## PrCsS2 in P63/mmc, hexagonal, temperature: 300, carriers: electrons, doping: 19
DFT (r2SCAN) results
effective PO phonon energy ħω_PO: 31 meV
longitudinal modulus CL as entered in AMSET: 72 GPa